Calculated properties

r²SCAN predicts that TiO₂ (I4̄2d) has an electronic dielectric constant of 4.03, a lowest zone-center optical phonon frequency of 16 cm⁻¹ and a highest Γ-point phonon frequency including LO–TO splitting of 987 cm⁻¹. Experiment gives TiO2 (rutile, P42/mnm) an electronic permittivity of 7.37 (weighted mean over directions). r²SCAN gives Ba₃(BO₃)₂ (R3̄c) an electronic dielectric constant of 3.11, a lowest zone-center optical phonon frequency of 14 cm⁻¹ and a highest Γ-point phonon frequency including LO–TO splitting of 1292 cm⁻¹. r²SCAN predicts that MgCN₂ (I4̄2d) has an electronic dielectric constant of 2.78. r²SCAN gives ZnGa2S4 (P-42m) an electronic dielectric constant of 5.55, a lowest zone-center optical phonon frequency of 99 cm⁻¹ and a highest Γ-point phonon frequency including LO–TO splitting of 392 cm⁻¹. r²SCAN gives Ge₂TeO₆ (P3̄1m) an electronic dielectric constant of 5.85, a lowest zone-center optical phonon frequency of -144 cm⁻¹ and a highest Γ-point phonon frequency including LO–TO splitting of 703 cm⁻¹. r²SCAN gives Al₅N₆ (Imm2) an electronic dielectric constant of 4.63, a lowest zone-center optical phonon frequency of 74 cm⁻¹ and a highest Γ-point phonon frequency including LO–TO splitting of 2269 cm⁻¹. r²SCAN gives BiHg3SeS3Br (P63mc) an electronic dielectric constant of 7.66. r²SCAN gives Mg2(CH2O2N)(BO3) (Ama2) an electronic dielectric constant of 2.10.